DFT results

YHSe in P63/mmc, #194, carriers: holes by PBEsol, with HSE06's band energies => mobility of holes along the most favourable axis, computed using full matrix elements 290 cm²/Vs, basal-plane hole mobility (tetragonal, trigonal or hexagonal crystal) 290 cm²/Vs, hole mobility μ_h along the tetragonal, trigonal or hexagonal c axis 69 cm²/Vs, weighted hole mobility μ(m*_DOS/m_e)^(3/2) 53 cm²/Vs, momentum relaxation time τ_m for holes 34 fs, magnitude of the Seebeck coefficient at a hole concentration of 10¹⁸ cm⁻³ in that model 350 μV K⁻¹
alpha-MgH2 in P42/mnm, carriers: holes by PBEsol, with HSE06's band energies => mobility of holes along the most favourable axis, computed using full matrix elements 16 cm²/Vs, basal-plane hole mobility (tetragonal, trigonal or hexagonal crystal) 16 cm²/Vs, hole mobility μ_h along the tetragonal, trigonal or hexagonal c axis 2 cm²/Vs, weighted hole mobility μ(m*_DOS/m_e)^(3/2) 310 cm²/Vs, momentum relaxation time τ_m for holes 9 fs, relative contribution of acoustic modes to the resistivity of holes, to the nearest 5% 35 %